{"compound": "N dangling bond (backed by two Si) with added F near the interface of Si3N4 on the polar faces of GaN", "system": "2.5 Å into the amorphous Si3N4 from interface 2, the N face, (000-1), of GaN against Si3N4", "method": "r2SCAN", "remark": "one site in one model; the site was built around H, so may be tight; a lower structure may be missing; the passivant doesn't stay bonded at the defect; the defect moves or rebonds away from this site; not checked against measurements", "passivation reaction energy (negative if exothermic) exchanging atoms with F2 molecules (Fermi level at mid-gap of GaN) [eV]": -4.87, "passivation reaction energy (negative if exothermic) from HF, releasing 1/2 H2 (Fermi level at mid-gap of GaN) [eV]": -2.05}
{"compound": "a-InGaZnO4 (low density, 4.75 g/cc)", "system": "O atom (of those within 4 Å) whose 1s level changes most at an O vacancy (charge +2)", "method": "LAK ΔSCF on r2SCAN geometries", "remark": "not checked against measurements; a learned potential made the glass; some sites aren't minima in HSE06; some sites include a lasting rearrangement of the glass", "scatter (1σ) of the core-level O 1s binding-energy shift (over 36 sites) [eV]": 0.35}
{"compound": "gaseous ZnEt2(py)", "system": "name: diethyl(pyridine)zinc", "method": "binary-encounter-Bethe (BEB) theory on G0W0 levels//ωB97X-D3(BJ)", "remark": "not checked against measurements", "total electron-impact ionization cross section at 8 eV [Å²]": 0.00296, "total electron-impact ionization cross section at 10 eV [Å²]": 0.553, "total electron-impact ionization cross section at 12 eV [Å²]": 1.65, "total electron-impact ionization cross section at 15 eV [Å²]": 4.71, "total electron-impact ionization cross section at 20 eV [Å²]": 10.5, "total electron-impact ionization cross section at 30 eV [Å²]": 19.2}
{"compound": "BaZrO3 perovskite (1 Y replacing Zr, 1 H interstitial, 8-f.u. cell)", "system": "lowest arrangement found, stress-free, space group P1, pseudocubic axes a ≤ b ≤ c", "method": "PBEsol", "remark": "the same calculation in PBEsol on the r2SCAN+rVV10 structure missed its lab check", "optical permittivity along a": 4.83, "optical permittivity along b": 4.76, "optical permittivity along c": 4.86}